First-principles data

We ran PET-OMat-S+D3(BJ) (machine-learned potential) on Sc2VAsO8 (I-4m2) and found that its volume is 12 Å³ per atom.
When Mg6Te5Se (C2/m) is calculated with PET-OMat-S (machine-learned potential), the volume is 26 Å³ per atom.
We ran DFT-PBEsol on ordered Hf0.5Ti3.5Mo3 (Pm) and found that its volume is 16 Å³ per atom.
When H3OBr (R3m) is calculated with r2SCAN+D3(BJ), the volume is 13 Å³ per atom.
When ordered Cd0.75Hg0.25Te (P3m1) is calculated with DFT-HSE06, the volume is 35 Å³ per atom.
We ran DFT-PBEsol on intermetallic MgPt4Pd4 (I4/mmm) and found that its volume is 15 Å³ per atom.
We ran DFT-PBEsol on KTlInTiCl6 (R3) and found that its volume is 29 Å³ per atom.
When Zr2N (zirconium nitride) (P-3m1) is calculated with DFT-HSE06, the volume is 16 Å³ per atom.